Simulation summary

Pm-3m NdZn(110) on P42/mnm ZnF2(100) by r²SCAN+rVV10 with HSE06 band edges (remark: this method failed a lab check: a barrier's change between two metals on one substrate; 4f levels left out) → electron barrier 0.426 eV, hole barrier 5.73 eV
R-3m Pt3Te4(0001) on F-43m ZnSe(111)A by r²SCAN+rVV10 with HSE06 band edges (remark: this method failed a lab check: a barrier's change between two metals on one substrate) → electron barrier 1.87 eV, hole barrier 0.476 eV
Ta on AlAs(110) by r²SCAN with HSE06 band edges (remark: this method failed a lab check: a barrier's change between two contacts on one III–V crystal; this method failed a lab check: a barrier's change between two nitrides or other such compounds on Si or Ge) → electron barrier 0.826 eV, hole barrier 1.17 eV
TiN(100)–monolayer MoSe2 interface by r²SCAN+rVV10 with HSE06 band edges (remark: this method failed a lab check: a barrier's change between two contacts, against spectra) → electron barrier 0.214 eV, hole barrier 1.59 eV
film of cubic Ca(110) on cubic SiGe(110) by r²SCAN+rVV10 with HSE06 band edges (remark: this method failed a lab check: a barrier's change between two metals on one substrate) → electron barrier 0.522 eV, hole barrier 0.486 eV
V(110) coating on MgAl2O4(001) (spinel structure) by r²SCAN+rVV10 with HSE06 band edges → electron barrier 2.18 eV
film of cubic TiN(100) on tetragonal Ba2SnO4(001) by r²SCAN+rVV10 with HSE06 band edges (remark: this method failed a lab check: a barrier's change between two metals on one substrate) → electron barrier 0.00446 eV, hole barrier 4.42 eV
film of TaSi2 on Ge(001) by r²SCAN with HSE06 band edges → electron barrier 0.541 eV, hole barrier 0.112 eV
P42/mnm MoO2(100) on P3221 SiO2(10-10) by r²SCAN+rVV10 with HSE06 band edges (remark: this method failed a lab check: a barrier's change between two metals on one substrate) → electron barrier 4.01 eV, hole barrier 3.85 eV
NbC(100)–monolayer GeS interface by r²SCAN+rVV10 with HSE06 band edges (remark: this method failed a lab check: a barrier's change between two contacts, against spectra) → electron barrier 0.513 eV, hole barrier 1.89 eV
film of fcc Pd(110) on zinc-blende AlSb(110), coincidence cell 2 by r²SCAN+rVV10 with HSE06 band edges (remark: this method failed a lab check: a barrier's change between two metals on one substrate) → electron barrier 1.11 eV, hole barrier 0.444 eV
film of bcc W(110) on cubic BeSe(110) by r²SCAN+rVV10 with HSE06 band edges (remark: this method failed a lab check: a barrier's change between two metals on one substrate) → electron barrier 1.03 eV, hole barrier 2.30 eV
film of WC-type MoP(0001) on trigonal MgCl2(0001), coincidence cell 2 by r²SCAN+rVV10 with HSE06 band edges (remark: this method failed a lab check: a barrier's change between two metals on one substrate) → electron barrier 0.744 eV, hole barrier 6.26 eV
film of Zr on CdSe(000-1) by r²SCAN with HSE06 band edges (remark: this method failed a lab check: a barrier's change between two contacts on one III–V crystal; this method failed a lab check: a barrier's change between two nitrides or other such compounds on Si or Ge) → electron barrier -0.0985 eV, hole barrier 1.51 eV
P6/mmm LaZn5(11-21) on P63mc AlN(10-10) by r²SCAN+rVV10 with HSE06 band edges (remark: this method failed a lab check: a barrier's change between two metals on one substrate) → electron barrier 2.83 eV, hole barrier 2.82 eV
film of bcc V(100) on cubic GaSb(100), coincidence cell 2 by r²SCAN+rVV10 with HSE06 band edges (remark: this method failed a lab check: a barrier's change between two metals on one substrate) → electron barrier 0.109 eV, hole barrier 0.506 eV